First-principles data

- W$_2$O$_3$(PO$_4$)$_2$ in Pnma, for T = 600 K: r2SCAN median free path ℓ of the phonons that carry heat 5.7 nm, median phonon group velocity (heat-carrying modes) 2.1 km/s, thermal-conductivity-weighted median phonon lifetime 3.1 ps